Calculated properties

r²SCAN predicts that tetragonal Pd6MgCa (P4/mmm) has a magnitude of e²qQ/h at the Mg site of 0.488 MHz and a highest nuclear quadrupole resonance frequency of magnesium of 0.146 MHz.